DFT results

Compound; Symmetry; Method; Remark; Excess enthalpy over a mechanical mixture of Fm-3m AgCl and Fm-3m KCl [meV/atom]
KAg3Cl4 (potassium silver chloride); Pm-3m; r2SCAN meta-GGA; doubtful: it includes the strain energy of another functional's geometry; 60.28